Compound; Symmetry; Theory; Remark; Energy of mixing from SrTiF6 and CaTiF6 in the R-3m structure [meV/atom]
ordered Sr₀.₅Ca₀.₅TiF₆; R3̄m, no. 166; optB88-vdW; doubtful: it includes the strain energy of another functional's geometry; -1.821